* bare Mo(110) against amorphous HfO2 having 6.7 F·nm⁻², initial uptake of MoCl5 with no inhibitor, precursor partial pressure 10 Pa: transition-state theory on r2SCAN+rVV10 (no better than guessing on published processes) (remark: this method missed its lab check on sticking probabilities; first steps on ideal surfaces, not a film's selectivity; one patch of a glass that a learned potential made; the limits are for a further step that takes 1 s or no time; the slab has a lower form; this approach missed its lab check on selectivity; uptake on Mo(110) may be too high; uptake on fluorinated HfO2 may be too low) lower limit of the decimal logarithm of the uptake rate on Mo(110) relative to that on fluorine-treated HfO2 at 400 °C 0.0, lower limit of the decimal logarithm of the uptake rate on Mo(110) relative to that on fluorine-treated HfO2 at 550 °C 0.0, upper limit of log10 of the uptake rate on Mo(110) over that on fluorinated HfO2 at 400 °C 1.9, upper limit of log10 of the uptake rate on Mo(110) over that on fluorinated HfO2 at 550 °C 4.6
* amorphous Al2O3 with 7.2 OH per nm², reaction [C6H6N]* + WOCl4 → Cl* + [C6H6N]WOCl3 at a full inhibitor layer of aniline (bound by aniline + OH* → C6H6N* + H2O; 4.5 per nm²), 1.11 nm² cell: optB88-vdW//r2SCAN+rVV10 (remark: not checked against measurements; one patch of a glass that a learned potential made; the slab has a lower form) net reaction energy with reactants and products at infinite separation -0.04 eV
* wurtzite CoO(0001) with 5.7 bridging OH per nm² (a model of cobalt's native oxide), reaction O-H* + MoO2Cl2 → O-MoO2Cl* + HCl at a full inhibitor layer of butanethiol (bound by BuSH + OH* → C4H9S* + H2O; 5.7 per nm²), less one molecule per cell,, 1.40 nm² cell, gas at 10 Pa: transition-state theory on HSE06-D3(BJ)//r2SCAN+rVV10 (remark: not checked against measurements; from a constrained structure, not a true saddle; its electronic state is in doubt; the top may be a constrained point on the way into the layer; with estimated vibrations) log10 of net reaction events per site per second at 250 °C, disregarding competing reactions -0.9, log10 of net reaction events per site per second at 400 °C, disregarding competing reactions -0.8, log10 of net reaction events per site per second at 550 °C, disregarding competing reactions -0.7
* clean (110) surface of tungsten, reaction Mo(cht)(CO)3 → C10H7MoO3* + H* (by C-H scission; Mo(cht)(CO)3 = tricarbonyl(cycloheptatriene)molybdenum) at a full inhibitor layer of butanal (bound by butanal → C4H7O* + ½ H2; 4.0 per nm²), less one molecule per cell,, 1.48 nm² of surface per supercell: r2SCAN+rVV10 (remark: the inhibitors move aside, over an unknown barrier) transition-state C–H distance (reacting atoms) 1.45 Å, transition-state H–W distance (reacting atoms) 1.85 Å, transition-state C–W distance (reacting atoms) 2.34 Å
* adsorbate-free amorphous HfO2, HfCl4 adsorbed on a full inhibitor layer of aniline (bound by aniline → C6H6N* + H*; 1.7 per nm²), less one molecule per cell,, 1.19 nm² of surface per supercell: transition-state theory on optB88-vdW//r2SCAN+rVV10 (remark: not checked against measurements; one patch of a glass that a learned potential made; the reference layer relaxed to a lower form; with estimated vibrations) Arrhenius activation energy for molecular desorption (250 °C) 2.70 eV, log10 of the molecular desorption rate constant in s⁻¹ at 150 °C -15.1, log10 of the molecular desorption rate constant in s⁻¹ at 250 °C -8.9, log10 of the molecular desorption rate constant in s⁻¹ at 350 °C -4.7
* bare Pt(111), tetraisopropoxohafnium adsorbed, 1.67 nm² cell: r2SCAN+rVV10 (remark: its electronic state is in doubt) dipole moment change per cell upon adsorption (positive end outward = positive) 0.84 e Å, ΔΦ_ads -0.91 eV, vibrational zero-point term in the adsorption energy -0.04 eV, entropy of adsorption in the harmonic approximation at 250 °C and 1 bar -265 J/(mol K)
* amorphous InGaZnO4 surface bearing 6.9 OH groups per nm², reaction [C6H6N]* + Ru(tmm)(CO)3 → [C6H6N]Ru(tmm)(CO)2* + CO (Ru(tmm)(CO)3 = tricarbonyl(trimethylenemethane)ruthenium) at a full inhibitor layer of aniline (bound by aniline + OH* → C6H6N* + H2O; 4.3 per nm²), surface cell area 1.16 nm², p = 10 Pa: transition-state theory on HSE06-D3(BJ)//r2SCAN+rVV10 (remark: not checked against measurements; from a constrained structure, not a true saddle; one patch of a glass that a learned potential made; the final products' energy is unknown; the slab has a lower form; with estimated vibrations) log10 of net reaction events per site per second at 150 °C, disregarding competing reactions -46.2, log10 of net reaction events per site per second at 250 °C, disregarding competing reactions -37.6, log10 of net reaction events per site per second at 350 °C, disregarding competing reactions -31.6
* clean (0001) surface of ruthenium, reaction Ru(tmm)(CO)3 → C7H5O3Ru* + H* (by C-H scission; Ru(tmm)(CO)3 = tricarbonyl(trimethylenemethane)ruthenium) at a full inhibitor layer of p-toluidine (bound by toluidine → C7H8N* + ½ H2; 1.9 per nm²), 1.57 nm² of surface per supercell: rev-vdW-DF2//r2SCAN+rVV10 (remark: not checked against measurements; no path to this product was searched; the inhibitors move aside, over an unknown barrier) reaction energy before product desorption, relative to the separated reactants -1.63 eV
* amorphous Si3N4 bearing 4.3 fluorine atoms and 4.3 NH groups per square nanometer, reaction N-H* + Hf(NEtMe)4 → N-Hf(NEtMe)3* + HNEtMe (Hf(NEtMe)4 = tetrakis(ethylmethylamido)hafnium), surface cell area 1.16 nm², p = 10 Pa: transition-state theory on r2SCAN+rVV10 (remark: not checked against measurements; its edge-sharing tetrahedra may be unusually reactive; one patch of a glass that a learned potential made; the slab has a lower form; with estimated vibrations) Ea,des of the gaseous product at 250 °C (Arrhenius) 0.54 eV, log10 of the prefactor of desorption of the gaseous product in s⁻¹ at 250 °C 13.5, decadic logarithm of the rate constant for release of the gaseous product from the surface in s⁻¹ at 250 °C 8.3
* disordered RuO2 adlayer on Ru(0001) with surface OH coverage of 3.8 per nm² (model of native RuOx on Ru), reaction Hf(NMe2)4 → C8H23HfN4* + H* (by C-H scission; Hf(NMe2)4 = tetrakis(dimethylamido)hafnium) at a full inhibitor layer of butanethiol (bound by BuSH + OH* → C4H9S* + H2O; 3.8 per nm²), surface cell area 1.57 nm², p = 10 Pa: transition-state theory on r2SCAN+rVV10 (remark: not checked against measurements; an unconfirmed saddle; its electronic state is in doubt; one patch of a glass that a learned potential made; the product can fall back, so it assumes a further step that takes 1 s; with estimated vibrations) log10 of net reaction events per site per second at 150 °C, disregarding competing reactions -18.0, log10 of net reaction events per site per second at 250 °C, disregarding competing reactions -18.1, log10 of net reaction events per site per second at 350 °C, disregarding competing reactions -18.1
* hydroxylated ZrO2(-111) in the monoclinic phase, with 4.5 bridging OH/nm², tricarbonyl(trimethylenemethane)ruthenium adsorbed on a full inhibitor layer of ethanol (bound by EtOH + OH* → C2H5O* + H2O; 4.5 per nm²), 1.33 nm² of surface per supercell: r2SCAN+rVV10 closest O···Zr contact, O of the molecule to Zr of the surface 2.60 Å, elevation of the precursor's Ru above the highest non-hydrogen atom of the undisturbed layer 1.4 Å
* methyl-terminated amorphous SiO2 with residual OH (2.8 Si-CH3 and 1.4 OH per nm²), a model of SiOCH, reaction [C2H3O2]* + CoCp(CO)2 → [C2H3O2]Co(C5H5)(CO)* + CO (CoCp(CO)2 = dicarbonyl(cyclopentadienyl)cobalt) at a full inhibitor layer of acetic acid (bound by AcOH + OH* → C2H3O2* + H2O; 0.7 per nm²), 1.45 nm² of surface per supercell: HSE06-D3(BJ)//r2SCAN+rVV10 (remark: not checked against measurements; one patch of a glass that a learned potential made; the slab may have a lower form) reaction energy before product desorption, relative to the separated reactants 1.07 eV, net reaction energy with reactants and products at infinite separation 1.25 eV